| Formula | Space group | Case | Functional | Remark | Result |
|---|---|---|---|---|---|
| Y on Al's site in a stack of amorphous Al2O3 between Mo(110) electrodes | - | 2.7 Å from the electrode's outer plane at interface 1, at a site bonded to 4 O, 8.9×10¹³ per cm² | r2SCAN meta-GGA | one site in one model; includes a wider rearrangement of the stack; another form of the defect shifts it differently; only its sign was checked against measurements | shift of the electron barrier (positive if the effective work function rises) 0.33 eV |
| ordered Hf0.5Zr0.5O2 | Pc | C-Si pair (C_O–Si_Hf), chemically ordered alloy, most stable configuration at every charge state | HSE06 hybrid DFT | the supercell may bias an open shell's anisotropy; not checked against measurements | change in formation energy at a hydrostatic volume change of +1.5% (charge +1, Fermi level at the valence band top) -93 meV; change in formation energy at -1% strain under uniaxial stress along [100] (charge +1, Fermi level at the valence band top) 14 meV; change in formation energy at +1% strain under uniaxial stress along [100] (charge +1, Fermi level at the valence band top) -24 meV |
| CHCCH on the Ni/Si-terminated NiSi(111) surface at an initial Si adatom coverage of 10.4 nm⁻² | - | in-plane cell area 1.16 nm² | rev-vdW-DF2 | this method missed its lab check on clean surfaces; the surface itself rearranges | formation energy (against CH4(g) and H2(g)) 3.32 eV; change in adsorption energy from the clean surface (positive if weaker) 0.09 eV |
| a-In–Ga–Zn–O with cation ratio In:Ga:Zn = 1:3:6 | - | O atom (bonded to 2 In and 2 Zn; 3.08 Å from the defect) at an O vacancy (charge +2; the missing O was bonded to 2 In, 1 Ga and 1 Zn; nearest metals In at 2.0 Å, Zn at 2.2 Å, Ga at 2.3 Å, In at 2.7 Å and Zn at 3.3 Å) | HSE06 on r2SCAN geometries | such values missed their lab check; a learned potential made the glass; includes a lasting rearrangement of the glass | quadrupole coupling C_Q of ¹⁷O -1.51 MHz |
| clean a-InGaZnO4 slab | - | C atom (bonded to 3 H and C; 2.1 Å above the adsorbate-free surface's top heavy atom) of intact adsorbed InEt3, surface concentration Γ = 0.86 nm⁻² | r2SCAN ΔSCF on r2SCAN+rVV10 geometries | not checked against measurements; one small patch, and a learned potential made the glass; at best metastable, as a reacted form is lower | core-level C 1s binding-energy shift (relative to C bonded to 3 H and C in gaseous InEt3) -0.21 eV; initial-state part of the C 1s shift (relative to C bonded to 3 H and C in gaseous InEt3) 0.80 eV; final-state (screening) part of the C 1s shift (relative to C bonded to 3 H and C in gaseous InEt3) -1.01 eV |
| adsorbate-free Mo(110) | - | reaction ZnEt* → Zn* + Et* (further dissociation; following ZnEt2 → ZnEt* + Et*; the grafted Zn is bonded to three Mo of the surface), A = 1.12 nm² per surface cell | RPBE//r2SCAN+rVV10 | not checked against measurements | activation barrier 0.67 eV; reverse barrier 0.59 eV |
| a 4-atom Sn cluster on bare AlN(10-10) | - | lowest flat-lying form | r2SCAN+rVV10 | - | shortest Sn-Sn distance within the cluster 2.96 Å; shortest distance to a surface N atom 2.25 Å; net Bader charge on the cluster 0.20 e; net Hirshfeld spin moment on the cluster 0.0 μB; adhesion energy against the free cluster frozen in this shape (positive if bound) 8.03 eV |
| the gas-phase dissociation Si2H5Cl⁻ → SiH3SiHCl⁻ + H | - | parent molecule: chlorodisilane | ωB97M-V//ωB97X-D3(BJ) | not checked against measurements | dissociation energy at 0 K 1.69 eV |
| bare Mo(110) versus amorphous SiO2 with 4.1 OH per nm² | - | initial uptake of MoCl5 after the inhibitor N,N-dimethylaniline (100 Pa; a full layer wherever it stays), precursor at 10 Pa | transition-state theory on rev-vdW-DF2//r2SCAN+rVV10 (no better than guessing on published processes) | this method missed its lab check on sticking probabilities; first steps on ideal surfaces, not a film's selectivity; one patch of a glass that a learned potential made; the slab has a lower form; this approach missed its lab check on selectivity; uptake on Mo(110) may be too high; uptake on SiO2 may be too low | log10 of the uptake rate on Mo(110) over that on SiO2 (250 °C) 2.0 |
| the gas-phase ion-pair formation e⁻ + SiH3(CH2SiMe3) → SiH2(CH2SiMe3)⁺ (rearranged) + H⁻ + e⁻ | - | - | PBE0-D3(BJ)//ωB97X-D3(BJ) | not checked against measurements | thermochemical threshold energy at 0 K 9.24 eV |
| elementary step N2H4* + * → NH2NH* + H* on Cu(111) | - | - | rev-vdW-DF2 | - | N-H distance in the transition state (breaking bond) 1.67 Å; magnitude of the transition state's imaginary frequency (rigid slab) 867 cm-1; net Bader charge on the adsorbate in the transition state -0.31 e; zero-point correction to the forward barrier -0.23 eV |
| a-SiN:H ([H] = 20 at.%, cell composition Si44N62H26) | - | reaction Si-H + HF → Si-F + H2 of one molecule with one Si-H bond, single 1.47 Å bond chosen as typical, d(Si–H) = 1.47 Å and d(Si–N) = 1.72, 1.75, 1.85 Å at the attacked Si, leaving H coordinated to 1 Si | PBE0-D3(BJ) on r2SCAN+rVV10 geometries | the same calculation in r2SCAN+rVV10 missed its lab check on reaction energies; the glass is a bond-switching model | reaction energy (from the free gas and the empty glass, with the by-product removed to the gas, negative if favourable) -1.20 eV |
| Si dangling bond back-bonded to two N and one O near the Si4O5N2/Si(001) interface | - | 4.1 Å into the amorphous Si4O5N2 from interface 1, total charge 0, reaction: Si-Cl + H2O → Si-OH + HCl | HSE06 hybrid DFT | one path at one site in one model; an end point may not be fully relaxed; not checked against measurements | reverse barrier 0.77 eV |
| Ta(C2H5)Cl4(a) → Ta(C2H4)Cl4(a) + H(a) on the Al-terminated (110) face of Al3Ta | - | - | rev-vdW-DF2 | this method missed its lab check; the barrier may be too low, as DFT didn't follow the whole path | activation barrier from the adsorbed reactant 0.61 eV |
| Cu5Sn2Te7 | C2 | r2SCAN structure, axes b < c < a | LAK + Boltzmann transport with a constant mean free path | not checked against measurements; without dispersion, so weakly bound layers or chains may lie too far apart | transverse orbital magnetoresistance Δρ/ρ (averaged over three axes, with field times mean free path at 100 T nm) 2.2 %; transverse orbital magnetoresistance Δρ/ρ (averaged over three axes, with field times mean free path at 1000 T nm) 50 %; longitudinal orbital magnetoresistance Δρ/ρ (averaged over three axes, with field times mean free path at 100 T nm) 1.4 %; longitudinal orbital magnetoresistance Δρ/ρ (averaged over three axes, with field times mean free path at 1000 T nm) 26 % |
| perovskite SrTiO3 with 1 Ti replaced by Zr in a supercell of 4 formula units | - | coherent epitaxial (001) film on SrMoO3 substrate, space group P1, axes a_pc ≤ b_pc | GGA-PBEsol | the same calculation in PBEsol on the r2SCAN+rVV10 structure missed its lab check; for one orientation of the dopants | optical permittivity along a 5.53; optical permittivity along b 5.54; optical permittivity along c 5.46 |